Calculated properties

crystal	space group	theory	density ρ [g/cm3]	avg. NN distance rNN [Å]	unit-cell parameter a [Å]	lattice parameter b [Å]	c [Å]	cell angle beta (conventional cell) [degrees]
V3Al3Bi2Sb	C2	DFT (PBE)	7.828	2.783	5.122	8.925	7.179	90.20